Relaxed structures from a DFT study of interstitial Zn near the interface of amorphous HfO2 on amorphous In3GaZn2O8

They can include metastable forms and reference structures, such as a clean host or a free molecule. Learned potentials proposed many of the starting structures, and made any amorphous part.

A periodic cell (Ga10Hf40In30O160Zn21), relaxed in r2SCAN:
261
Lattice="11 0 0 0 11 0 0 0 26.6804" pbc="T T T"
In 1.721 9.231 0.241
O 4.353 5.737 0.318
O 5.042 0.043 0.478
Ga 0.845 4.079 0.745
O 3.479 8.255 0.703
In 9.635 1.847 0.945
O 10.502 5.379 0.898
Zn 5.048 1.913 1.057
O 0.425 7.761 1.11
O 7.008 5.319 1.412
Zn 6.909 7.397 1.403
O 7.406 9.645 1.437
O 8.861 7.336 1.554
In 9.592 9.385 1.774
O 0.673 10.223 1.85
In 1.899 0.953 1.889
O 0.586 2.595 1.908
In 4.853 9.521 1.902
O 1.955 5.069 1.954
Zn 7.204 0.468 2.113
In 3.674 6.522 2.109
In 8.886 5.251 2.331
O 9.206 0.405 2.448
O 3.561 2.183 2.377
O 6.435 2.313 2.448
Ga 0.747 6.452 2.412
Zn 5.927 4.149 2.457
O 9.144 3.189 2.766
O 5.409 7.644 2.756
O 3.114 10.428 2.88
Zn 3.024 3.814 3.272
O 2.119 7.358 3.304
O 5.766 10.773 3.422
O 4.6 5.044 3.464
In 1.506 9.277 3.648
O 10.518 5.898 3.665
Zn 4.211 0.888 3.79
Zn 7.717 2.418 3.941
O 10.254 9.073 3.877
In 10.991 3.375 4.004
O 7.887 5.622 4.239
O 0.649 1.271 4.328
In 9.918 0.126 4.464
In 5.806 6.588 4.649
In 9.277 7.354 4.678
O 1.853 3.985 4.756
O 7.979 0.691 4.96
O 7.336 8.106 4.979
In 6.581 9.968 5.156
O 3.51 1.372 5.469
O 3.869 6.936 5.644
O 7.017 3.1 5.666
O 9.768 3.648 5.662
O 1.889 9.488 5.7
Ga 8.074 4.642 5.858
In 1.554 0.984 6.209
In 2.619 5.284 6.178
O 4.769 9.752 6.297
O 6.321 5.519 6.375
Ga 3.389 8.521 6.401
O 10.491 10.895 6.577
O 9.951 7.946 6.675
Ga 4.287 0.46 6.872
Zn 5.476 3.616 6.861
In 7.624 1.462 6.95
Zn 0.723 8.957 7.191
Zn 9.103 9.608 7.224
O 7.345 10.313 7.157
O 0.999 5.531 7.43
O 5.582 1.593 7.464
O 3.813 4.273 7.511
O 8.804 5.229 7.513
In 10.615 3.948 7.64
O 2.782 0.306 7.908
O 0.859 2.19 7.902
Ga 9.143 6.931 8.031
O 2.585 8.165 8.056
O 9.042 2.329 8.156
Zn 6.255 6.127 8.155
In 10.422 0.676 8.625
O 7.516 7.538 8.747
O 6.301 4.11 8.828
O 0.601 9.852 8.948
Zn 1.493 6.634 8.977
In 6.929 9.701 9.161
Zn 2.192 1.905 9.327
O 10.469 6.997 9.309
O 9.118 9.825 9.289
Zn 5.408 1.294 9.454
In 4.298 4.466 9.568
In 2.698 9.783 9.566
O 7.246 0.876 9.657
In 8.058 3.538 9.698
O 4.882 10.326 9.658
O 10.105 4.261 9.815
O 5.217 6.498 9.826
O 4.002 2.439 9.914
Ga 10.552 8.802 10.222
O 2.638 5.616 10.254
O 10.316 1.118 10.606
O 1.418 8 10.695
O 2.31 0.46 10.763
Ga 9.841 5.937 10.826
In 6.99 7.08 10.992
O 1.624 2.939 11.184
O 8.033 5.304 11.172
In 3.715 7.178 11.191
O 6.677 9.122 11.23
In 8.396 0.654 11.323
O 9.173 7.7 11.299
In 10.58 3.016 11.594
O 8.417 2.749 11.689
O 3.535 9.154 11.71
Ga 5.143 10.114 11.65
Zn 0.76 0.384 11.877
In 3.553 1.905 11.952
O 10.811 9.675 12.027
O 4.044 4.059 12.114
In 2.018 4.753 12.13
O 5.461 0.897 12.249
O 10.87 5.235 12.212
O 5.402 6.749 12.556
In 1.357 8.357 12.789
Zn 8.042 4.246 12.906
In 9.14 8.796 13.091
O 8.105 10.717 13.096
O 10.789 1.522 13.167
O 2.583 6.577 13.195
Ga 4.98 5.089 13.278
O 2.59 0.98 13.582
O 5.227 9.856 13.709
O 6.398 4.084 13.809
O 10.719 7.51 13.867
O 1.222 3.92 13.986
Zn 5.885 8.034 14.004
O 7.737 7.684 14.055
Hf 6.354 0.438 14.271
Zn 3.377 10.355 14.345
O 9.207 4.579 14.41
Hf 10.981 5.596 14.395
Zn 9.761 0.698 14.692
Hf 1.166 2.022 14.709
O 2.238 8.761 14.691
O 4.313 5.295 15.013
O 5.184 1.938 15.108
O 8.064 0.442 15.436
Hf 3.142 6.992 15.365
O 0.467 10.925 15.37
Zn 8.29 6.723 15.574
O 10.418 2.404 15.687
O 4.902 7.976 15.681
Hf 5.81 3.904 15.789
O 1.49 5.919 15.845
O 2.452 2.376 16.235
O 5.831 10.769 16.194
O 9.998 5.96 16.256
O 3.101 10.723 16.291
O 7.474 2.813 16.39
Hf 9.252 3.864 16.431
O 6.941 5.465 16.379
Hf 1.355 9.735 16.672
Hf 4.323 1.206 16.863
O 7.645 7.959 17.042
Hf 5.815 8.943 17.213
O 2.512 7.835 17.295
Hf 7.788 0.935 17.354
O 4.638 3.419 17.354
O 10.802 8.296 17.373
O 0.141 4.119 17.587
Hf 0.649 6.426 17.67
O 9.484 10.697 17.668
Hf 2.024 3.327 17.917
O 8.628 4.66 18.208
O 5.936 1.285 18.321
O 9.237 2.093 18.259
Hf 7.079 6.03 18.349
Hf 9.044 8.819 18.335
O 5.309 7.397 18.432
O 4.488 9.915 18.526
O 7.226 10.038 18.526
O 1.288 10.676 18.47
O 3.356 1.883 18.678
O 2.19 5.195 18.717
O 0.891 2.145 19.121
Hf 10.488 0.572 19.235
O 5.979 4.825 19.342
Hf 5.236 3.009 19.445
Hf 10.055 3.688 19.432
Hf 3.594 8.156 19.359
O 10.678 5.877 19.499
O 8.349 7.198 19.484
O 1.478 7.722 19.729
O 10.009 9.491 19.999
Hf 5.903 10.712 20.046
Hf 2.503 0.672 20.09
O 6.828 2.445 20.499
Hf 1.529 5.785 20.642
O 4.519 1.05 20.724
O 9.824 1.95 20.709
O 8.712 4.507 20.719
O 3.622 6.594 20.652
O 2.722 9.705 20.724
O 5.096 9.05 20.912
O 0.64 0.184 21.002
O 0.489 4.001 21.03
O 4.271 3.701 21.125
Hf 9.298 6.35 21.137
Hf 0.704 9.076 21.19
O 7.348 10.677 21.379
O 2.298 1.931 21.705
O 0.104 6.982 21.878
Hf 7.499 3.482 21.991
Hf 0.317 2.147 22.079
O 8.035 7.616 22.078
Hf 4.401 5.501 22.206
O 6.415 5.2 22.371
O 2.263 5.638 22.53
Hf 4.15 2.159 22.641
Hf 3.909 9.133 22.584
Hf 8.216 9.53 22.651
O 1.965 8.563 22.811
O 10.228 9.403 22.786
O 4.192 0.035 23.092
O 8.863 5.362 23.067
O 6.189 2.363 23.243
O 8.898 2.609 23.279
O 4.804 7.364 23.263
O 4.037 4.062 23.611
O 0.603 0.676 23.705
O 0.438 3.26 23.8
Hf 7.267 6.582 23.791
Hf 1.352 6.867 23.822
O 7.281 8.642 24.244
O 8.617 10.918 24.246
O 3.213 1.842 24.535
Hf 9.724 4.209 24.544
Hf 7.517 1.707 24.676
Hf 10.512 10.25 24.683
O 3.752 9.197 24.839
O 6.139 0.175 24.892
O 10.939 5.902 24.897
O 5.766 5.791 24.984
O 2.805 6.299 25.043
Hf 4.128 0.123 25.235
Hf 1.171 1.901 25.248
O 0.588 8.498 25.221
O 8.051 3.506 25.494
O 8.417 6.253 25.471
Hf 3.864 4.311 25.585
Hf 4.491 7.373 25.574
Hf 7.293 9.875 26.039
O 10.832 0.582 26.176
O 10.613 3.129 26.184
O 9.296 9.14 26.192
O 5.312 3.134 26.288
O 2.182 3.493 26.283
Zn 6.761 4.683 26.3
Hf 10.037 7.102 26.351
O 2.37 0.297 26.458
O 6.043 8.289 26.526
O 7.919 0.957 26.64

A periodic cell (Ga10Hf40In30O160Zn21, charge +1, net moment 1 μB), relaxed in r2SCAN:
261
Lattice="11 0 0 0 11 0 0 0 26.6804" pbc="T T T"
In 1.722 9.224 0.237
O 4.343 5.708 0.319
O 5.046 0.026 0.494
O 3.466 8.236 0.707
Ga 0.852 4.042 0.762
O 10.537 5.376 0.924
In 9.656 1.813 0.952
Zn 5.079 1.898 1.027
O 0.406 7.779 1.131
O 6.989 5.302 1.428
Zn 6.921 7.406 1.422
O 7.46 9.62 1.44
O 8.87 7.313 1.601
In 9.625 9.375 1.807
In 1.936 0.941 1.867
O 0.579 2.566 1.938
In 4.854 9.49 1.9
O 0.711 10.221 1.886
O 1.942 4.997 2.027
Zn 7.243 0.443 2.115
In 3.671 6.486 2.099
O 3.564 2.199 2.341
In 8.869 5.236 2.322
Ga 0.735 6.427 2.389
O 9.248 0.4 2.493
O 6.391 2.27 2.509
Zn 5.912 4.115 2.452
O 5.388 7.604 2.742
O 9.112 3.179 2.778
O 3.149 10.443 2.905
Zn 3.021 3.791 3.301
O 2.123 7.305 3.282
O 5.825 10.721 3.405
O 4.589 5.009 3.48
Zn 4.335 0.921 3.695
O 10.534 5.842 3.665
In 1.561 9.237 3.651
O 10.286 9.08 3.905
Zn 7.705 2.379 3.97
In 10.928 3.445 3.983
O 7.897 5.584 4.262
In 10.008 0.153 4.517
O 0.658 1.409 4.469
In 5.832 6.548 4.623
In 9.259 7.338 4.632
O 7.307 8.096 4.815
O 1.887 3.843 4.911
O 8.031 0.671 4.984
In 6.629 9.952 5.158
O 3.782 1.545 5.384
O 7.053 3.058 5.709
O 9.815 3.776 5.709
O 3.947 6.881 5.689
O 1.96 9.151 5.66
Ga 8.063 4.626 5.909
In 1.876 1.953 6.117
In 2.648 5.345 6.213
O 4.783 9.733 6.244
O 6.303 5.482 6.377
Ga 3.462 8.442 6.491
O 9.704 7.812 6.603
O 10.426 10.912 6.629
Ga 4.263 0.418 6.787
Zn 5.457 3.532 6.842
In 7.625 1.398 6.996
Zn 1.125 9.943 7.113
O 7.401 10.248 7.145
Zn 9.202 9.522 7.245
O 1.034 5.598 7.438
O 5.571 1.506 7.462
O 3.724 4.089 7.457
O 2.636 0.36 7.634
O 8.697 5.173 7.644
In 10.6 4.07 7.703
O 0.874 2.356 7.957
Ga 9.074 6.915 8.048
O 9.035 2.359 8.147
Zn 6.24 6.093 8.159
O 2.864 8.179 8.229
In 10.418 0.763 8.618
O 6.246 4.046 8.803
O 7.46 7.535 8.779
Zn 1.5 6.784 8.935
O 0.665 9.972 8.989
In 6.941 9.703 9.143
O 10.443 7.021 9.283
O 9.154 9.832 9.276
Zn 5.408 1.312 9.445
Zn 2.121 1.988 9.427
In 4.25 4.452 9.53
O 7.253 0.855 9.616
In 2.735 9.797 9.64
O 4.874 10.364 9.64
In 8.054 3.613 9.663
O 10.118 4.29 9.838
O 5.222 6.425 9.835
O 3.982 2.436 9.914
O 2.611 5.635 10.218
Ga 10.565 8.836 10.192
O 10.316 1.159 10.605
O 1.376 8.03 10.68
O 2.324 0.499 10.768
Ga 9.851 5.982 10.825
In 6.987 7.093 10.997
O 1.601 2.957 11.2
O 8.038 5.327 11.151
In 3.725 7.163 11.16
O 6.661 9.131 11.2
In 8.385 0.69 11.305
O 9.168 7.729 11.295
In 10.553 3.049 11.627
Ga 5.148 10.13 11.644
O 8.39 2.78 11.651
O 3.545 9.143 11.673
Zn 0.757 0.411 11.88
In 3.578 1.932 11.975
O 10.817 9.702 12.025
O 4.027 4.08 12.107
In 2.004 4.783 12.115
O 5.473 0.913 12.229
O 10.863 5.263 12.212
O 5.402 6.768 12.547
In 1.345 8.364 12.783
Zn 8.027 4.267 12.892
In 9.142 8.825 13.083
O 8.085 10.735 13.062
O 10.773 1.541 13.17
O 2.589 6.598 13.165
Ga 4.967 5.109 13.272
O 2.583 0.994 13.572
O 5.213 9.874 13.689
O 6.385 4.096 13.788
O 10.71 7.526 13.864
O 1.211 3.937 13.972
O 7.735 7.713 14.046
Zn 5.879 8.053 13.999
Hf 6.358 0.444 14.268
O 9.2 4.584 14.395
Hf 10.968 5.611 14.395
Zn 3.369 10.374 14.353
Zn 9.768 0.714 14.711
Hf 1.164 2.043 14.709
O 2.238 8.772 14.677
O 4.31 5.312 15.008
O 5.179 1.943 15.09
O 8.07 0.42 15.427
Hf 3.138 7.01 15.365
O 0.476 10.943 15.368
Zn 8.281 6.742 15.565
O 10.417 2.421 15.688
O 4.901 7.993 15.674
Hf 5.811 3.909 15.774
O 1.481 5.935 15.835
O 2.453 2.394 16.23
O 5.831 10.776 16.187
O 9.985 5.966 16.251
O 3.099 10.734 16.295
O 7.473 2.804 16.368
Hf 9.239 3.876 16.428
O 6.955 5.459 16.371
Hf 1.351 9.745 16.675
Hf 4.327 1.218 16.858
O 7.64 7.959 17.043
Hf 5.812 8.949 17.213
Hf 7.788 0.932 17.348
O 4.656 3.417 17.346
O 2.511 7.844 17.288
O 10.8 8.299 17.372
O 0.133 4.127 17.587
Hf 0.644 6.428 17.667
O 9.486 10.696 17.666
Hf 2.012 3.329 17.919
O 8.619 4.656 18.212
O 5.938 1.285 18.319
O 9.229 2.091 18.261
Hf 7.074 6.032 18.346
Hf 9.043 8.819 18.335
O 5.304 7.396 18.423
O 4.489 9.916 18.529
O 7.226 10.041 18.524
O 1.287 10.679 18.472
O 3.355 1.891 18.677
O 2.186 5.197 18.712
O 0.883 2.146 19.122
Hf 10.482 0.571 19.239
O 5.979 4.829 19.348
Hf 5.239 3.01 19.44
Hf 10.048 3.687 19.432
Hf 3.594 8.156 19.358
O 10.674 5.879 19.501
O 8.344 7.197 19.485
O 1.478 7.723 19.728
O 10.01 9.489 19.999
Hf 5.905 10.711 20.047
Hf 2.503 0.671 20.087
O 6.825 2.437 20.503
Hf 1.527 5.784 20.64
O 4.517 1.045 20.724
O 9.82 1.95 20.714
O 8.714 4.506 20.732
O 3.62 6.593 20.651
O 2.72 9.704 20.727
O 5.095 9.046 20.911
O 0.639 0.186 21.003
O 0.49 3.998 21.031
O 4.275 3.693 21.124
Hf 9.296 6.351 21.136
Hf 0.704 9.074 21.19
O 7.343 10.67 21.391
O 2.3 1.926 21.709
O 0.104 6.98 21.881
Hf 7.501 3.47 21.994
Hf 0.32 2.146 22.076
O 8.031 7.613 22.088
Hf 4.404 5.494 22.197
O 6.418 5.19 22.38
O 2.266 5.631 22.528
Hf 4.154 2.152 22.637
Hf 3.91 9.125 22.582
Hf 8.209 9.526 22.666
O 1.964 8.557 22.815
O 10.222 9.401 22.792
O 4.2 0.027 23.099
O 8.869 5.362 23.085
O 6.194 2.354 23.255
O 8.896 2.603 23.292
O 4.804 7.356 23.267
O 4.04 4.056 23.606
O 0.605 0.667 23.711
O 0.443 3.25 23.809
Hf 7.271 6.572 23.795
Hf 1.355 6.856 23.819
O 7.28 8.629 24.264
O 8.616 10.91 24.273
O 3.222 1.839 24.545
Hf 9.731 4.198 24.547
Hf 7.515 1.709 24.692
Hf 10.516 10.239 24.683
O 3.755 9.187 24.844
O 6.147 0.17 24.914
O 10.939 5.897 24.906
O 5.77 5.789 24.994
O 2.807 6.287 25.045
Hf 4.138 0.111 25.233
Hf 1.178 1.891 25.246
O 0.592 8.486 25.227
O 8.069 3.498 25.518
O 8.411 6.25 25.501
Hf 3.869 4.29 25.578
Hf 4.49 7.363 25.573
Hf 7.306 9.86 26.05
O 10.848 0.564 26.19
O 10.623 3.116 26.202
O 9.31 9.124 26.204
O 5.339 3.124 26.276
O 2.192 3.476 26.301
Zn 6.776 4.691 26.3
Hf 10.041 7.097 26.351
O 2.381 0.283 26.462
O 6.027 8.296 26.558
O 7.918 0.952 26.677

A periodic cell (Ga10Hf40In30O160Zn21, charge +2), relaxed in r2SCAN:
261
Lattice="11 0 0 0 11 0 0 0 26.6804" pbc="T T T"
O 7.917 0.953 0.018
In 1.72 9.226 0.231
O 4.343 5.711 0.329
O 5.041 0.037 0.508
O 3.457 8.237 0.721
Ga 0.858 4.041 0.768
O 10.547 5.383 0.94
In 9.664 1.81 0.953
Zn 5.077 1.905 1.024
O 0.398 7.795 1.15
O 6.991 5.306 1.435
Zn 6.924 7.41 1.43
O 7.464 9.62 1.45
O 8.87 7.315 1.644
In 1.947 0.945 1.849
In 9.626 9.382 1.805
In 4.857 9.488 1.895
O 0.711 10.234 1.894
O 0.586 2.571 1.959
O 1.941 4.995 2.042
Zn 7.237 0.453 2.091
In 3.666 6.49 2.103
O 3.563 2.204 2.345
In 8.869 5.233 2.324
Zn 5.9 4.12 2.437
Ga 0.729 6.426 2.39
O 9.247 0.407 2.503
O 6.383 2.277 2.52
O 9.115 3.181 2.793
O 5.383 7.605 2.757
O 3.151 10.448 2.904
Zn 3.02 3.791 3.304
O 2.117 7.299 3.293
O 5.828 10.726 3.403
O 4.588 5.008 3.487
In 1.564 9.236 3.631
Zn 4.337 0.923 3.689
O 10.535 5.84 3.675
O 10.284 9.091 3.911
Zn 7.699 2.374 3.971
In 10.931 3.45 3.985
O 7.9 5.587 4.27
In 10.002 0.157 4.518
O 0.642 1.419 4.492
In 5.831 6.544 4.622
In 9.253 7.341 4.612
O 7.305 8.098 4.816
O 1.888 3.839 4.92
O 8.03 0.67 4.99
In 6.625 9.953 5.149
O 3.78 1.552 5.378
O 1.954 9.17 5.639
O 7.058 3.054 5.714
O 9.818 3.774 5.709
O 3.939 6.88 5.688
Ga 8.064 4.623 5.908
In 1.877 1.945 6.119
In 2.653 5.342 6.219
O 4.777 9.735 6.227
O 6.298 5.48 6.374
Ga 3.45 8.45 6.47
O 9.694 7.802 6.588
O 10.418 10.901 6.625
Ga 4.258 0.417 6.78
Zn 5.46 3.525 6.848
In 7.62 1.39 7.002
Zn 1.12 9.924 7.112
O 7.394 10.241 7.135
Zn 9.195 9.511 7.235
O 1.035 5.593 7.432
O 5.567 1.499 7.455
O 3.73 4.092 7.46
O 2.623 0.367 7.607
O 8.694 5.168 7.638
In 10.598 4.069 7.702
O 0.869 2.355 7.946
Ga 9.068 6.912 8.04
O 9.035 2.352 8.14
Zn 6.237 6.086 8.157
O 2.838 8.191 8.2
In 10.412 0.755 8.615
O 6.249 4.034 8.799
O 7.456 7.531 8.767
Zn 1.497 6.781 8.935
O 0.661 9.976 8.98
In 6.937 9.695 9.135
O 10.438 7.016 9.271
O 9.152 9.822 9.255
Zn 5.404 1.299 9.447
Zn 2.111 1.984 9.424
In 4.255 4.443 9.545
O 7.253 0.846 9.604
In 2.728 9.782 9.643
O 4.869 10.354 9.618
In 8.057 3.613 9.659
O 10.118 4.284 9.827
O 5.224 6.415 9.831
O 3.976 2.425 9.899
O 2.611 5.636 10.207
Ga 10.56 8.834 10.187
O 10.31 1.156 10.599
O 1.369 8.033 10.664
O 2.317 0.493 10.755
Ga 9.85 5.98 10.817
In 6.989 7.089 10.999
O 8.039 5.324 11.139
O 1.598 2.954 11.186
In 3.731 7.147 11.171
O 6.654 9.125 11.182
In 8.378 0.694 11.304
O 9.167 7.728 11.284
O 8.387 2.781 11.64
In 10.552 3.045 11.63
Ga 5.146 10.122 11.641
O 3.546 9.132 11.653
Zn 0.756 0.409 11.882
In 3.576 1.927 11.966
O 10.815 9.698 12.014
O 4.032 4.081 12.08
In 2.002 4.777 12.107
O 5.469 0.908 12.206
O 10.86 5.255 12.199
O 5.41 6.762 12.543
In 1.342 8.356 12.775
Zn 8.024 4.264 12.89
O 8.072 10.723 13.047
O 2.594 6.595 13.139
In 9.142 8.822 13.08
O 10.767 1.537 13.165
Ga 4.966 5.102 13.267
O 2.577 0.987 13.557
O 5.209 9.87 13.677
O 6.38 4.084 13.778
O 10.708 7.517 13.848
O 1.21 3.931 13.957
O 7.735 7.703 14.033
Zn 5.88 8.051 14.002
Hf 6.356 0.44 14.269
O 9.2 4.571 14.386
Hf 10.964 5.603 14.391
Zn 3.367 10.372 14.353
Zn 9.774 0.713 14.724
Hf 1.166 2.038 14.709
O 2.241 8.764 14.661
O 4.307 5.309 14.998
O 5.174 1.936 15.082
O 8.07 0.411 15.418
Hf 3.138 7.011 15.367
O 0.482 10.94 15.363
Zn 8.276 6.742 15.563
O 10.423 2.421 15.687
O 4.901 7.991 15.671
Hf 5.811 3.904 15.77
O 1.478 5.933 15.824
O 2.453 2.392 16.227
O 9.98 5.96 16.243
O 5.831 10.773 16.182
O 3.098 10.729 16.291
O 7.471 2.796 16.359
Hf 9.235 3.872 16.429
O 6.955 5.452 16.367
Hf 1.35 9.742 16.681
Hf 4.326 1.215 16.858
O 7.639 7.956 17.041
Hf 5.811 8.946 17.215
Hf 7.787 0.927 17.344
O 4.661 3.412 17.342
O 2.508 7.843 17.279
O 10.798 8.293 17.37
O 0.129 4.127 17.586
Hf 0.64 6.422 17.662
O 9.486 10.693 17.663
Hf 2.007 3.326 17.918
O 8.617 4.653 18.214
O 5.938 1.282 18.317
O 9.226 2.089 18.258
Hf 7.071 6.029 18.346
Hf 9.042 8.816 18.336
O 5.301 7.393 18.422
O 4.488 9.915 18.529
O 7.226 10.038 18.523
O 1.286 10.678 18.473
O 3.354 1.89 18.676
O 2.182 5.195 18.71
O 0.88 2.145 19.123
Hf 10.479 0.57 19.239
Hf 5.238 3.007 19.439
Hf 10.045 3.686 19.433
O 5.979 4.825 19.351
Hf 3.596 8.156 19.365
O 10.673 5.879 19.502
O 8.339 7.195 19.487
O 1.481 7.723 19.731
O 10.011 9.486 19.999
Hf 5.905 10.71 20.048
Hf 2.502 0.67 20.088
O 6.822 2.43 20.507
Hf 1.526 5.784 20.639
O 4.515 1.042 20.726
O 9.816 1.95 20.715
O 8.715 4.507 20.74
O 3.62 6.589 20.653
O 2.717 9.705 20.734
O 5.09 9.042 20.911
O 0.636 0.187 21.005
O 0.49 3.996 21.033
O 4.279 3.69 21.129
Hf 9.294 6.354 21.136
Hf 0.703 9.073 21.191
O 7.339 10.666 21.397
O 2.301 1.923 21.714
O 0.103 6.979 21.884
Hf 7.498 3.466 21.993
Hf 0.32 2.147 22.072
O 8.028 7.614 22.096
Hf 4.405 5.491 22.197
O 6.42 5.188 22.388
O 2.266 5.629 22.531
Hf 4.154 2.15 22.638
Hf 3.907 9.124 22.583
Hf 8.203 9.526 22.673
O 1.962 8.556 22.823
O 10.216 9.403 22.798
O 4.206 0.025 23.106
O 8.872 5.367 23.099
O 6.195 2.353 23.266
O 8.893 2.604 23.299
O 4.8 7.357 23.274
O 4.041 4.055 23.612
O 0.605 0.665 23.716
O 0.442 3.248 23.815
Hf 7.272 6.57 23.798
Hf 1.355 6.853 23.817
O 7.277 8.626 24.278
O 8.613 10.908 24.289
Hf 9.732 4.196 24.549
O 3.223 1.838 24.552
Hf 7.515 1.713 24.698
Hf 10.516 10.241 24.683
O 6.149 0.172 24.931
O 10.94 5.898 24.917
O 3.748 9.188 24.856
O 5.77 5.793 25.003
O 2.806 6.286 25.055
Hf 4.141 0.111 25.234
Hf 1.181 1.894 25.244
O 0.587 8.483 25.235
O 8.079 3.494 25.536
O 8.408 6.258 25.522
Hf 3.87 4.293 25.581
Hf 4.487 7.364 25.573
Hf 7.308 9.855 26.053
O 10.851 0.567 26.198
O 10.631 3.121 26.217
O 9.312 9.123 26.221
O 5.345 3.136 26.287
O 2.201 3.468 26.317
Zn 6.785 4.7 26.299
Hf 10.045 7.097 26.355
O 2.382 0.279 26.466
O 6.014 8.306 26.581
